Computed values

At the r2SCAN+rVV10 level, Y2GeIBr [P3m1, trigonal] shows a formation energy of -1.57 eV/atom.